compound; symmetry; theory; remark; mixing enthalpy with respect to P63mc RaPdO3 and P63mc SrPdO3 [meV/atom]
O6 Pd2 Ra1 Sr1; P3m1; GGA-PBEsol; doubtful: the cell and its end members may not have kept one structure; 14.40